DFT results

rearranged OH-bearing amorphous Al₂O₃ surface at an adsorbed HF coverage of 0.9 nm⁻², in-plane supercell area: 1.11 nm2 by r2SCAN+rVV10 (remark: a rebuilt layer, which a real surface needn't reach; one patch of a glass that a learned potential made) -> ⟨q_Bader⟩ before modification, surface O sites taking up 1 added H -1.71 e, mean QTAIM (Bader) atomic charge of surface O in the modified surface, 1 added H attached -1.53 e, average backbond length to Al before the modification for surface O bound to 1 of the added H (intact backbonds only) 1.959 Å, mean O–Al back-bond length after modification, intact back bonds of surface O bonded to 1 added H 1.896 Å
initially bare wurtzite ZnO(10-10), after replacing 0.7 O per nm² by 2 Br each, 1.34 nm² cell by r2SCAN+rVV10 -> ⟨q_Bader⟩ before modification, surface Zn sites taking up 1 added Br 1.26 e, mean QTAIM (Bader) atomic charge of surface Zn in the modified surface, 1 added Br attached 1.24 e, average backbond length to O before the modification for surface Zn bound to 1 of the added Br (intact backbonds only) 1.929 Å, mean Zn–O back-bond length after modification, intact back bonds of surface Zn bonded to 1 added Br 1.957 Å
α-quartz SiO₂(0001) with 9.7 OH per nm² before adsorption, all in geminal Si(OH)2 pairs, after taking up 1.4 HF per nm², in-plane supercell area: 1.44 nm2 by r2SCAN+rVV10 -> initial mean Bader charge on lifted surface O with 1 bonds to added H -1.50 e, average Bader charge after modification on lifted surface O bonded to 1 added H -1.19 e
rearranged form of bare C54-TiSi2(001), after adsorbing 11.5 Cl per nm², in-plane supercell area: 1.57 nm2 by r2SCAN+rVV10 (remark: a rebuilt layer, which a real surface needn't reach) -> initial mean Bader charge on lifted surface Ti with 5 bonds to added Cl 1.18 e, average Bader charge after modification on lifted surface Ti bonded to 5 added Cl 1.87 e, mean interatomic distance r(Ti–Si) in the unmodified structure for back bonds that remain intact when surface Ti binds 5 added Cl and is lifted 2.591 Å, mean bond length after surface treatment for the retained back bonds to silicon of a lifted surface titanium atom binding 5 added Cl 2.490 Å
a rearranged form of bare β-Ga2O3(010), after adsorbing 2.9 HF per nm², 1.37 nm² cell by r2SCAN+rVV10 (remark: a rebuilt layer, which a real surface needn't reach) -> ⟨q_Bader⟩ before modification, surface Ga sites taking up 1 added F 1.95 e, mean QTAIM (Bader) atomic charge of surface Ga in the modified surface, 1 added F attached 2.03 e, average backbond length to O before the modification for surface Ga bound to 1 of the added F (intact backbonds only) 1.923 Å, mean Ga–O back-bond length after modification, intact back bonds of surface Ga bonded to 1 added F 1.961 Å
AlN(10-10), with one NH2 on each top Al and one H on each top N, after replacing 6.5 NH2 per nm² by Cl, 0.93 nm² cell by r2SCAN+rVV10 -> ⟨q_Bader⟩ before modification, surface Al sites taking up 1 added Cl 2.51 e, mean QTAIM (Bader) atomic charge of surface Al in the modified surface, 1 added Cl attached 2.50 e, average backbond length to N before the modification for surface Al bound to 1 of the added Cl (intact backbonds only) 1.898 Å, mean Al–N back-bond length after modification, intact back bonds of surface Al bonded to 1 added Cl 1.891 Å
Si(111):Cl with one Cl on every top-layer Si atom, plus 3.5 adsorbed Cl per nm², in-plane supercell area: 1.15 nm2 by r2SCAN+rVV10 (remark: a rebuilt layer, which a real surface needn't reach) -> initial mean Bader charge on lifted surface Si with 1 bonds to added Cl 0.06 e, average Bader charge after modification on lifted surface Si bonded to 1 added Cl 0.85 e, avg. d(Si–Si) of intact backbonds before modification (lifted surface Si bound to 1 added Cl) 2.349 Å, mean interatomic distance r(Si–Si) in the intact back bonds once the surface is modified, for a lifted surface Si with 1 added Cl attached 2.408 Å
clean Ru(0001) surface after uptake of 7.9 F atoms/nm², in-plane supercell area: 0.76 nm2 by r2SCAN+rVV10 -> ⟨q_Bader⟩ before modification, surface Ru sites taking up 1 added F -0.06 e, mean QTAIM (Bader) atomic charge of surface Ru in the modified surface, 1 added F attached 0.26 e, starting mean length of the surviving Ru–Ru back bonds at surface Ru to which 1 added F will be bonded 2.656 Å, mean Ru–Ru back-bond length after modification, intact back bonds of surface Ru bonded to 1 added F 2.651 Å
structurally rearranged, initially clean (001) face of monoclinic HfO₂ that has adsorbed 17.1 HF molecules per square nanometer, in-plane supercell area: 1.05 nm2 by r2SCAN+rVV10 (remark: a rebuilt layer, which a real surface needn't reach) -> initial mean Bader charge on lifted surface Hf with 6 bonds to added F 2.63 e, average Bader charge after modification on lifted surface Hf bonded to 6 added F 2.90 e, mean interatomic distance r(Hf–O) in the unmodified structure for back bonds that remain intact when surface Hf binds 6 added F and is lifted 1.920 Å, mean bond length after surface treatment for the retained back bonds to oxygen of a lifted surface hafnium atom binding 6 added F 2.161 Å
Si0.5Ge0.5(100)-(2×1), with one Cl on each dimer atom, after adsorbing 19.6 O per nm², 1.23 nm² cell by r2SCAN+rVV10 (remark: a rebuilt layer, which a real surface needn't reach; one random arrangement of the alloy) -> initial mean Bader charge on lifted surface Si with 4 bonds to added O 0.48 e, average Bader charge after modification on lifted surface Si bonded to 4 added O 3.36 e
initially bare rutile TiO2(110), after adsorbing 7.8 HBr per nm², 1.15 nm² cell by r2SCAN+rVV10 (remark: sensitive to the slab's thickness) -> ⟨q_Bader⟩ before modification, surface Ti sites taking up 1 added Br 2.33 e, mean QTAIM (Bader) atomic charge of surface Ti in the modified surface, 1 added Br attached 2.28 e, average backbond length to O before the modification for surface Ti bound to 1 of the added Br (intact backbonds only) 1.911 Å, mean Ti–O back-bond length after modification, intact back bonds of surface Ti bonded to 1 added Br 1.996 Å
clean Al(111) surface after uptake of 10.9 I atoms/nm², in-plane supercell area: 0.83 nm2 by r2SCAN+rVV10 (remark: a rebuilt layer, which a real surface needn't reach) -> ⟨q_Bader⟩ before modification, surface Al sites taking up 1 added I 0.01 e, mean QTAIM (Bader) atomic charge of surface Al in the modified surface, 1 added I attached 0.31 e, starting mean length of the surviving Al–Al back bonds at surface Al to which 1 added I will be bonded 2.834 Å, mean Al–Al back-bond length after modification, intact back bonds of surface Al bonded to 1 added I 2.807 Å
clean Ir(111) surface after uptake of 1.3 I atoms/nm², in-plane supercell area: 0.76 nm2 by r2SCAN+rVV10 -> ⟨q_Bader⟩ before modification, surface Ir sites taking up 1 added I -0.07 e, mean QTAIM (Bader) atomic charge of surface Ir in the modified surface, 1 added I attached -0.06 e, starting mean length of the surviving Ir–Ir back bonds at surface Ir to which 1 added I will be bonded 2.699 Å, mean Ir–Ir back-bond length after modification, intact back bonds of surface Ir bonded to 1 added I 2.726 Å
initially unpassivated NiAl(110) with hydrogen adsorbed to an areal density of 26.0 atoms/nm², in-plane supercell area: 0.92 nm2 by r2SCAN+rVV10 (remark: a rebuilt layer, which a real surface needn't reach) -> initial mean Bader charge on lifted surface Al with 4 bonds to added H 1.51 e, average Bader charge after modification on lifted surface Al bonded to 4 added H 2.31 e, mean interatomic distance r(Al–Ni) in the unmodified structure for back bonds that remain intact when surface Al binds 4 added H and is lifted 2.482 Å, mean bond length after surface treatment for the retained back bonds to nickel of a lifted surface aluminum atom binding 4 added H 2.414 Å
TiN(111), with a full layer of O in the places of the next N, after adsorbing 19.4 Cl per nm², in-plane supercell area: 0.93 nm2 by r2SCAN+rVV10 (remark: a rebuilt layer, which a real surface needn't reach) -> ⟨q_Bader⟩ before modification, surface Ti sites taking up 1 added Cl 2.09 e, mean QTAIM (Bader) atomic charge of surface Ti in the modified surface, 1 added Cl attached 2.24 e, mean length of the intact back bonds to N, O before the modification (surface Ti bonded to 1 Cl of the added atoms) 2.013 Å, mean length of the intact back bonds to N, O after the modification (surface Ti bonded to 1 Cl of the added atoms) 1.961 Å
Br-exchanged β-Si₃N₄(0001) (initially 6.0 NH₂ and 6.0 NH per nm², 4.0 NH₂ per nm² replaced by Br), in-plane supercell area: 1.50 nm2 by r2SCAN+rVV10 -> ⟨q_Bader⟩ before modification, surface Si sites taking up 1 added Br 3.22 e, mean QTAIM (Bader) atomic charge of surface Si in the modified surface, 1 added Br attached 3.13 e, average backbond length to N before the modification for surface Si bound to 1 of the added Br (intact backbonds only) 1.723 Å, mean Si–N back-bond length after modification, intact back bonds of surface Si bonded to 1 added Br 1.709 Å
initially bare monoclinic ZrO2(-111), after replacing 6.8 O per nm² by S, 1.33 nm² cell by r2SCAN+rVV10 -> ⟨q_Bader⟩ before modification, surface Zr sites taking up 2 added S 2.65 e, mean QTAIM (Bader) atomic charge of surface Zr in the modified surface, 2 added S attached 2.50 e, average backbond length to O before the modification for surface Zr bound to 2 of the added S (intact backbonds only) 2.149 Å, mean Zr–O back-bond length after modification, intact back bonds of surface Zr bonded to 2 added S 2.134 Å
initially unpassivated InP(110) with fluorine adsorbed to an areal density of 1.4 atoms/nm², in-plane supercell area: 1.47 nm2 by r2SCAN+rVV10 -> ⟨q_Bader⟩ before modification, surface In sites taking up 1 added F 0.87 e, mean QTAIM (Bader) atomic charge of surface In in the modified surface, 1 added F attached 1.24 e, average backbond length to P before the modification for surface In bound to 1 of the added F (intact backbonds only) 2.512 Å, mean In–P back-bond length after modification, intact back bonds of surface In bonded to 1 added F 2.573 Å
clean Cu(110) surface after uptake of 16.7 O atoms/nm², in-plane supercell area: 0.72 nm2 by r2SCAN+rVV10 (remark: a rebuilt layer, which a real surface needn't reach; r2SCAN+rVV10's magnetism here may be an artefact) -> ⟨q_Bader⟩ before modification, surface Cu sites taking up 2 added O 0.00 e, mean QTAIM (Bader) atomic charge of surface Cu in the modified surface, 2 added O attached 0.58 e, starting mean length of the surviving Cu–Cu back bonds at surface Cu to which 2 added O will be bonded 2.499 Å, mean Cu–Cu back-bond length after modification, intact back bonds of surface Cu bonded to 2 added O 2.634 Å
4H-SiC(0001), with one H on each top Si atom, after adsorbing 2.0 O per nm², in-plane supercell area: 0.98 nm2 by r2SCAN+rVV10 (remark: a rebuilt layer, which a real surface needn't reach; on the hexagonally stacked one of this polytype's two terraces) -> ⟨q_Bader⟩ before modification, surface Si sites taking up 1 added O 2.87 e, mean QTAIM (Bader) atomic charge of surface Si in the modified surface, 1 added O attached 3.03 e, average backbond length to C before the modification for surface Si bound to 1 of the added O (intact backbonds only) 1.879 Å, mean Si–C back-bond length after modification, intact back bonds of surface Si bonded to 1 added O 1.871 Å
initially clean Ge(100)-p(2×2) with buckled dimers after adsorption of 7.8 Br atoms per nm², in-plane supercell area: 1.28 nm2 by r2SCAN+rVV10 (remark: a rebuilt layer, which a real surface needn't reach) -> ⟨q_Bader⟩ before modification, surface Ge sites taking up 1 added Br 0.05 e, mean QTAIM (Bader) atomic charge of surface Ge in the modified surface, 1 added Br attached 0.41 e, starting mean length of the surviving Ge–Ge back bonds at surface Ge to which 1 added Br will be bonded 2.503 Å, mean Ge–Ge back-bond length after modification, intact back bonds of surface Ge bonded to 1 added Br 2.491 Å
initially bare RuAl(110), after adsorbing 1.0 N per nm², 1.00 nm² cell by r2SCAN+rVV10 (remark: r2SCAN+rVV10's magnetism here may be an artefact) -> ⟨q_Bader⟩ before modification, surface Al sites taking up 1 added N 1.72 e, mean QTAIM (Bader) atomic charge of surface Al in the modified surface, 1 added N attached 2.00 e, average backbond length to Ru before the modification for surface Al bound to 1 of the added N (intact backbonds only) 2.574 Å, mean Al–Ru back-bond length after modification, intact back bonds of surface Al bonded to 1 added N 2.589 Å
clean Ag(100) surface after uptake of 18.1 Br atoms/nm², in-plane supercell area: 1.33 nm2 by r2SCAN+rVV10 (remark: a rebuilt layer, which a real surface needn't reach) -> ⟨q_Bader⟩ before modification, surface Ag sites taking up 2 added Br 0.02 e, mean QTAIM (Bader) atomic charge of surface Ag in the modified surface, 2 added Br attached 0.19 e, starting mean length of the surviving Ag–Ag back bonds at surface Ag to which 2 added Br will be bonded 2.884 Å, mean Ag–Ag back-bond length after modification, intact back bonds of surface Ag bonded to 2 added Br 2.883 Å
initially bare amorphous InGaZnO₄ surface at an adsorbed HF coverage of 6.0 nm⁻², in-plane supercell area: 1.16 nm2 by r2SCAN+rVV10 (remark: a rebuilt layer, which a real surface needn't reach; one patch of a glass that a learned potential made) -> ⟨q_Bader⟩ before modification, surface In sites taking up 1 added F 1.93 e, mean QTAIM (Bader) atomic charge of surface In in the modified surface, 1 added F attached 2.00 e, average backbond length to O before the modification for surface In bound to 1 of the added F (intact backbonds only) 2.134 Å, mean In–O back-bond length after modification, intact back bonds of surface In bonded to 1 added F 2.139 Å
initially bare bixbyite Y2O3(111), after adsorbing 9.3 HF per nm², 1.94 nm² cell by r2SCAN+rVV10 (remark: a rebuilt layer, which a real surface needn't reach) -> initial mean Bader charge on lifted surface O with 2 bonds to added H -1.46 e, average Bader charge after modification on lifted surface O bonded to 2 added H -1.24 e, mean interatomic distance r(O–Y) in the unmodified structure for back bonds that remain intact when surface O binds 2 added H and is lifted 2.209 Å, mean bond length after surface treatment for the retained back bonds to yttrium of a lifted surface oxygen atom binding 2 added H 2.442 Å